{"compound": "LaPd₂Pb", "space_group": "P4/mmm", "method": "DFT (PBEsol)", "remark": "doubtful: the cell and its end members may not have kept one structure", "energy of mixing from LaPb3 and LaPd3 in the Pm-3m structure [meV/atom]": 140.1}